Simulation summary

* ZrRu2Si2 in I4/mmm: r2SCAN+SOC density of states within about 0.2 eV of the Fermi level 0.342 states/eV per atom
* Ca2GeS4 in Fddd: r²SCAN formation energy -1.58 eV/atom
* WMoIrAg in Pmma: r²SCAN density of states within about 0.2 eV of the Fermi level 0.548 states/eV per atom
* 8H-SiC in P63mc, Br substituting for C (site 3 of 4), 3.12% Br: r²SCAN lattice constant a 3.104 Å, lattice constant c 20.29 Å, mean distance from the doped site to its 4 nearest neighbours 2.397 Å, change in volume per atom 2.394 %
* K4H4Se2Mo5O23 in C2, N_O defect (site 1 of 24), substituted fraction x = 1/46: PBEsol net spin moment of the cell 1 μB, largest spin moment on one atom 0.315 μB
* Pd4Cu3As in I4/mmm, neutral Pd-on-Cu antisite (next to 1 As, 5 Cu and 8 Pd), 32-atom cell, from the pure elements: HSE06 (remark: doubtful: it includes the strain energy of another functional's geometry) formation energy 0.13 eV
* Pd13In3 in Amm2, V_Pd× defect (site 5 of 7), supercell of 32 atoms, under palladium-rich conditions: r²SCAN formation energy 1.28 eV
* SrMg5O6 in C2/m: PBEsol hole mass (harmonic mean over directions) 0.879 m_e
* TaNbCo in Fmmm, (110)-oriented surface, 4.3 Å thick film: HSE06 (remark: doubtful: it includes the strain energy of another functional's geometry) surface energy 2.82 J/m2
* InGaAl3P5 in Cm, neutral P vacancy (site 4 of 5), 30-atom cell: mBEEF net spin moment of the cell 1 μB, largest spin moment on one atom 0.092 μB
* Fe2CoPtNi2 in P4mm, (110)-oriented surface, 3.6 Å thick film: HSE06 net magnetic moment 1.80 μB/atom
* CdZn3S4 in Cm, (010)-oriented surface, 3.9 Å thick film: r²SCAN electron affinity 3.18 eV
* Mg5Sb in Cmmm: PBEsol theoretical band gap 0.00 eV
* BaPtAl2 in Cmcm, (001)-oriented surface, 7.3 Å thick film: rMS-RPBEl work function 3.21 eV
* Ti2SiO6 in Cc: PBEsol (remark: doubtful) mean electron effective mass 2.49 m_e
* MgScIrNi in F-43m, Pt_Ir defect, substituted fraction x = 1/8: r2SCAN+rVV10 substitution energy -0.71 eV